Calculated properties

| formula | case | functional | remark | result |
|---|---|---|---|---|
| bare W(100) | one impact of a neutral 15 eV He atom, incident along the normal, on a line that passes 0.81 Å from W at the top and 1.67 Å from W 1.5 Å below the top, slab at 0 K, depths below the host's highest atom, negative above it | r2SCAN molecular dynamics | one trajectory, not a mean | ΔPE at 76.4 fs 0.51 eV |
| Ru(0001) without adsorbates | one impact of a neutral 25 eV Cl atom, normal impact on a slab at 0 K, aimed 0.1 Å away from the topmost Ru, with a top Ru atom 0.10 Å off the incident axis and another Ru, 2.0 Å deep, 1.48 Å off it, signed depth from the topmost host atom, negative outward | r2SCAN molecular dynamics | one trajectory, not a mean | ΔPE at 38.6 fs 7.81 eV; ΔPE at 81.4 fs 13.25 eV; ΔPE at 123.4 fs 14.87 eV |
| (100)-oriented Si slab with a 2×1 reconstruction and every dimer atom singly terminated by H | one impact of a neutral 25 eV Ar atom, incident along the normal, aimed at a point 0.1 Å from the middle of the widest gap between the top atoms, on a line that passes 1.91 Å from Si 1.2 Å below the top and 0.15 Å from Si 2.5 Å below the top, slab at 0 K, depths below the host's highest atom, negative above it | r2SCAN molecular dynamics | one trajectory, not a mean | ΔPE at 1.2 fs -0.02 eV; ΔPE at 7.1 fs 0.03 eV; ΔPE at 13 fs 0.18 eV; ΔPE at 19 fs 0.77 eV; ΔPE at 25.1 fs 2.80 eV; ΔPE at 31.6 fs 7.74 eV |
| initially bare TiN(100), then modified (added F: 1.4 per nm²) | recoil ejection of F from the surface, kick along the outward normal to the F atom, which has 1 F-Ti bond to the surface and is outermost, 0.71 nm² cell at 0 K, one trajectory after a recoil of 6.416 eV | r2SCAN molecular dynamics | the fragment may still share charge with the slab where its flight was stopped | ΔPE at 6.9 fs 1.17 eV; ΔPE at 14.78 fs 2.50 eV; ΔPE at 22.28 fs 3.31 eV; ΔPE at 32.41 fs 3.93 eV; ΔPE at 43.48 fs 4.14 eV |
| Pt(111) without adsorbates | one impact of a neutral 14.3 eV Xe atom, approach at 45° from perpendicular, extrapolated incoming path passing two first-layer Pt atoms at 1.08 and 1.87 Å, target temperature 0 K, depth increasing inward from the highest host atom | r2SCAN molecular dynamics | one trajectory, not a mean | ΔPE at 315.3 fs 3.05 eV |
| fluorinated monoclinic HfO2(-111), with 18.3 F per nm² | one impact of a neutral 35 eV Ar atom, incident along the normal, on a line that passes 1.14 Å from F 1.0 Å above the top and 1.30 Å from Hf 0.5 Å below the top, slab at 0 K, depths below the host's highest atom, negative above it | r2SCAN molecular dynamics | one trajectory, not a mean | ΔPE at 188.7 fs 13.28 eV; ΔPE at 272 fs 13.21 eV |
| graphite(0001) | one impact of a neutral 14 eV Ar atom, incident at 60° from the normal, on a line that passes 1.42 Å from C at the top and 1.17 Å from C at the top, slab at 0 K, depths below the host's highest atom, negative above it | r2SCAN molecular dynamics | one trajectory, not a mean | ΔPE at 178.4 fs 1.40 eV |
| bare Cu(111) | recoil ejection of Cu from the surface, kick along the outward normal to the Cu atom, which has 9 Cu-Cu bonds to the surface and is outermost, 0.66 nm² cell at 0 K, one trajectory after a recoil of 5.187 eV | r2SCAN molecular dynamics | may be off, as the trajectory didn't conserve energy well | ΔPE at 132.1 fs 4.44 eV; ΔPE at 167.97 fs 4.63 eV |
| clean Si₀.₅Ge₀.₅(100)-p(2×2) surface with buckled dimers | one impact of a neutral 25 eV Ar atom, target at 0 K, bombarded at normal incidence, line of incidence 0.80 Å from Ge in the surface plane and 1.81 Å from Ge 1.5 Å beneath it, depth zero at the highest host atom, negative on the vacuum side | r2SCAN molecular dynamics | one trajectory, not a mean | ΔPE at 226.4 fs 13.21 eV |
| amorphous SiO₂ with a free OH surface concentration of 1.4 × 10¹⁴ cm⁻² | one impact of a neutral 15 eV Ar atom, incident along the normal, aimed at a point 0.1 Å from the middle of the widest gap between the top atoms, on a line that passes 0.78 Å from O 3.4 Å below the top and 1.48 Å from Si 3.7 Å below the top, slab at 0 K, depths below the host's highest atom, negative above it | r2SCAN molecular dynamics | the total energy wasn't well conserved; one trajectory, not a mean; a learned potential made the glass | ΔPE at 1.3 fs -0.03 eV; ΔPE at 8.8 fs 0.01 eV; ΔPE at 16.3 fs 0.31 eV; ΔPE at 23.8 fs 1.70 eV; ΔPE at 32.8 fs 5.35 eV; ΔPE at 46.3 fs 7.62 eV |
| rearranged form of amorphous InGaZnO4 with OH | recoil ejection of OH from the surface, single trajectory, recoil energy 5.413 eV, whole OH group kicked along the outward surface normal, 1 O–Ga bond to the surface, group's O atom 1.33 Å below the topmost atom, 1.16 nm² cell, 0 K | r2SCAN molecular dynamics | a learned potential made the glass | ΔPE at 7.06 fs 0.89 eV; ΔPE at 15.08 fs 2.15 eV; ΔPE at 24.05 fs 3.13 eV; ΔPE at 36.05 fs 3.87 eV; ΔPE at 51.05 fs 4.25 eV; ΔPE at 69.05 fs 4.55 eV |
| Mo(110) without adsorbates | one impact of a neutral 5 eV F atom, normal impact on a slab at 0 K, aimed 0.1 Å away from the topmost Mo, with a top Mo atom 0.10 Å off the incident axis and another Mo, 2.1 Å deep, 1.47 Å off it, signed depth from the topmost host atom, negative outward | r2SCAN molecular dynamics | the total energy wasn't well conserved; one trajectory, not a mean | ΔPE at 1.1 fs -2.26 eV; ΔPE at 8.1 fs -3.71 eV; ΔPE at 14.6 fs -4.29 eV; ΔPE at 21.1 fs 4.09 eV; ΔPE at 26.3 fs -3.60 eV; ΔPE at 34.7 fs -2.91 eV |